MgRh2O4(100)/tetragonal GeO2(110) stack by r2SCAN+rVV10 -> interface separation energy 2.87 J m-2, shortest interatomic distance across the interface 1.82 Å, interfacial dipole -0.293 eV
monoclinic Al2O3(100)/cubic ZnS(110) stack by r2SCAN+rVV10 -> interface separation energy 0.327 J m-2, shortest interatomic distance across the interface 2.36 Å, interfacial dipole 0.0536 eV
cubic C(100)/AlInN2(100) [wurtzite (11-20)] stack by r2SCAN+rVV10 -> interface separation energy 4.39 J m-2, shortest interatomic distance across the interface 1.30 Å
K2S(110)/rhombohedral Al2O3(01-12) stack by r2SCAN+rVV10 -> interface separation energy 0.644 J m-2, shortest interatomic distance across the interface 2.40 Å, interfacial dipole -1.90 eV
Zr3AlN(001)/Nb2C(100) stack by r2SCAN+rVV10 -> interface separation energy 3.61 J m-2, shortest interatomic distance across the interface 2.02 Å, interfacial contact potential 0.452 eV
YF3(111) (β-YF3 structure)/Ag(111) interface by r2SCAN+rVV10 (remark: this method failed a lab check: a work of adhesion's change between two substrates) -> work of interfacial separation per unit area 0.460 J m-2, effective work of adhesion min(W_sep, 2γ_metal) 0.459 J m-2, wetting angle 129 °
orthorhombic SrZrO3(010)/BaMg2Sb2(0001) stack by r2SCAN+rVV10 -> interface separation energy 1.25 J m-2, shortest interatomic distance across the interface 1.95 Å, interfacial dipole -2.73 eV
NiAs(10-11)/perovskite CaSnO3(010) stack by r2SCAN+rVV10 (remark: this method failed a lab check: work of separation) -> interface separation energy 1.34 J m-2
R-3m Sb2Te3(0001) on R-3m NaN3(01-12) by r2SCAN+rVV10 -> interface separation energy 0.236 J m-2, shortest interatomic distance across the interface 3.32 Å, interfacial dipole 0.245 eV
PbS(111)/hexagonal MoTe2(0001) stack, lattice match 2 by r2SCAN+rVV10 -> interface separation energy 0.236 J m-2, shortest interatomic distance across the interface 3.56 Å, interfacial dipole -0.264 eV
AgInS2(110)/GaAs(110) stack by r2SCAN+rVV10 -> interface separation energy 1.37 J m-2, shortest interatomic distance across the interface 2.31 Å, interfacial dipole 0.296 eV
NiSb(0001)/BaO2(110) stack, lattice match 3 by r2SCAN+rVV10 (remark: this method failed a lab check: work of separation) -> interface separation energy 1.73 J m-2
MgSe2(110)/RbCaF3(110) stack, lattice match 3 by r2SCAN+rVV10 -> interface separation energy 1.20 J m-2, shortest interatomic distance across the interface 1.89 Å, interfacial dipole 0.997 eV
P213 CoSi(100) on R-3m RbLaS2(10-14) by r2SCAN+rVV10 (remark: this method failed a lab check: work of separation) -> interface separation energy 1.31 J m-2
Hf2Si(101)/Sb2Se3(101) stack by r2SCAN+rVV10 (remark: this method failed a lab check: work of separation) -> interface separation energy 2.30 J m-2
LaSF(001)/ZnSe(110) stack, lattice match 2 by r2SCAN+rVV10 -> interface separation energy 0.292 J m-2, shortest interatomic distance across the interface 2.46 Å, interfacial dipole -0.401 eV